| Crystal | Case | Functional | Remark | Energy at the top of the reaction barrier, taking the isolated uncharged passivated site plus HF in vacuum as zero [eV] |
|---|---|---|---|---|
| near-interface Ga dangling bond backed by three N, SiO2 on the polar faces of Al0.25Ga0.75N | 0.6 Å into the Al0.25Ga0.75N from interface 1, the metal face, (0001), of Al0.25Ga0.75N against SiO2, total charge 0, reaction: among the atoms of Ga-H + HF, a step that breaks Ga-H and O-H and forms Al-F, Ga-O, Ga-O and H-H | r2SCAN meta-GGA | one path at one site in one model; a more direct path may be much lower; may include a change elsewhere in the stack; more than one step, with one saddle converged; not checked against measurements | -0.44 |